Simulation summary

Formula & Method & Remark & Minimum energy thermochemically required for the reaction at 0 K [eV] \\
\hline
the gas-phase ion-pair formation e⁻ + B(SMe)3 → B(SMe)2⁺ + SMe⁻ + e⁻ & B2GP-PLYP-D3(BJ)//ωB97X-D3(BJ) & not checked against measurements & 8.78 \\